Simulation summary

orthorhombic NbTa2Ti2HfN6 in Pmm2 / DFT (r2SCAN) (remark: doubtful: the cell and its end members may not have kept one structure) / energy relative to the composition-weighted average of HfTi2Nb3N6 and HfTi2Ta3N6 in their Pmm2 forms: -2.808 meV atom⁻¹